First-principles data

* Cd2ZnMgO4 (space group Pmmm): DFT-HSE06 (remark: doubtful: it includes the strain energy of another functional's geometry) mixing enthalpy with respect to Pmmm MgCd3O4 and Pmmm MgZn3O4 89.38 meV atom⁻¹